First-principles data

[r2SCAN+rVV10//rev-vdW-DF2] conversion of Mo(NH2)Br* and H* to Mo(NH2)* and HBr* on the mixed Mo–N termination of β-Mo2N(001) (remark: the same calculation in rev-vdW-DF2 missed its lab check; the program warned about an electronic state; the saddle is only one stage's, and another may be higher; DFT didn't follow the whole path): activation energy Ea (reference: reactants adsorbed separately) = 2.91 eV
[ωB97M-V//r2SCAN+rVV10] a-SiO2 (4.1 OH/nm²), reaction [C7H18NO2Si]* + Ru(tmm)(CO)3 → [C7H18NO2Si]Ru(tmm)(CO)2* + CO (Ru(tmm)(CO)3 = tricarbonyl(trimethylenemethane)ruthenium) at a full inhibitor layer of (3-aminopropyl)triethoxysilane (bound by APTES + H* → SiC7H18NO2* + C2H6O; 1.4 per nm²), A = 1.45 nm² per cell (remark: not checked against measurements; an unconfirmed saddle; one patch of a glass that a learned potential made; other bonds change too; the slab has a lower form): ΔE‡ relative to the separated reactants = 1.05 eV, Ea from the adsorbed state = 1.72 eV
[ωB97X-D3(BJ)] gaseous Si(SiH3)Cl⁺, doublet, cation of: chloro(silyl)silicon: vibrational zero-point energy = 0.719 eV, harmonic frequency of the softest vibrational mode = 53 1/cm, harmonic wavenumber of the highest-frequency mode = 2338 1/cm
[rev-vdW-DF2] an adlayer of atomic N on Al/Rh-terminated RhAl(110), 1.01 nm² cell (remark: not checked against measurements; the surface itself rearranges): average formation energy per adsorbate with respect to N2 gas, 5.9 adsorbates/nm² = 0.19 eV, average formation energy per adsorbate with respect to N2 gas, 7.9 adsorbates/nm² = 0.28 eV, average formation energy per adsorbate with respect to N2 gas, 9.9 adsorbates/nm² = 0.32 eV, average formation energy per adsorbate with respect to N2 gas, 11.9 adsorbates/nm² = 0.38 eV